With GGA-PBEsol, we obtain for SBN50 (BaSrNb4O12) in P2/m, monoclinic a hole eff. mass (directional harmonic avg.) of 1.184 mₑ.
With GGA-PBE, we obtain for AlGa5N6 in Cm, monoclinic (+3% biaxial strain in the (001) plane) a hole eff. mass (directional harmonic avg.) of 0.408 mₑ, an E_strained − E_unstrained of 20.63 meV/atom and a mean in-plane stress σ_∥ (positive = tensile) of 9.268 GPa.
With rev-vdW-DF2, we obtain for B1 calcium selenide a hole eff. mass (directional harmonic avg.) of 0.382 mₑ.
With GFN1-xTB (tight binding), we obtain for C7Si6Sn in R3m, rhombohedral (-2% biaxial strain in the (0001) plane) a hole eff. mass (directional harmonic avg.) of 1.291 mₑ.
Calculations on ordered Zr0.25Ti0.75O2 in P2/m, monoclinic (+3% biaxial strain in the (100) plane) with GGA-PBEsol yield a hole eff. mass (directional harmonic avg.) of 2.346 mₑ.
Calculations on AsGeO3 in Fm-3m, cubic with GGA-PBEsol yield a hole eff. mass (directional harmonic avg.) of 0.968 mₑ.
Experimentally, unstrained SiC (4H, P63mc) has a hole mass of 1 m_e (300 K). Calculations on 4H-silicon carbide (+0.8% biaxial strain in the (11-20) plane) with GGA-PBE yield a hole eff. mass (directional harmonic avg.) of 0.725 mₑ.
With GGA-PBE, we obtain for a sheet of Bi2SeTe2 a hole eff. mass (directional harmonic avg.) of 0.735 mₑ.